H2S adsorbed on graphite(0001), coverage 0.77 per nm², intact by r²SCAN+rVV10 -> minimum nonbonded S(ads)···C(surf) distance 3.33 Å, largest change in d(S–H) from the free to the adsorbed molecule 0.002 Å